Computed values

## BP, nanosheet
PBEsol results
lattice parameter along the a axis: 3.201 Å
avg. NN distance rNN: 1.848 Å
height difference Δz between the highest and lowest atoms: 0.000 Å
average distance from B to its 3 nearest neighbors: 1.848 Å

## WMoC in Pna21, (010) surface, 12.2 Å film
optB88-vdW results
remark: doubtful: it includes the strain energy of another functional's geometry
surface formation energy: 3.23 J m-2

## ZrO₂, thin film exposing the (001) face, about 8 Å thick, with Se for the outermost O
PBE+SOC results
theoretical VBM–CBM gap: 0.82 eV

## ordered AlP₀.₂As₀.₈ in R3m, No. 160, Ge substitutional on P (Ge_P), 1 in 4
WC results
remark: doubtful
total magnetic moment per cell: 0.486 Bohr magnetons
max. atomic spin moment ms: 0.143 Bohr magnetons

## CuTi, thin film exposing the (100) face, about 8 Å thick
LDA results
work function φ: 3.85 eV

## Ru₃YB₂ in Cmmm, No. 65, Zr substitutional on Y (Zr_Y), under -1.6% of biaxial strain in the (10-10) plane, 1 in 6
LDA results
lattice parameter along the a axis: 5.332 Å
unit cell dimension b: 9.508 Å
c: 2.925 Å
doped-site bond distance d_avg, averaged over the 20 nearest neighbours: 3.068 Å
lattice volume change on a per-atom basis: -0.212 %

## PdFeV₂ in P4/mmm, No. 123, neutral Fe-site vacancy (v_Fe), 32-atom cell
PW91 results
near-Fermi-level density of states (DOS, window half-width ≈ 0.4 eV): 1.194 states/eV per atom

## Sb2Se3, sheet
LDA results
valence band maximum below the vacuum level: 5.78 eV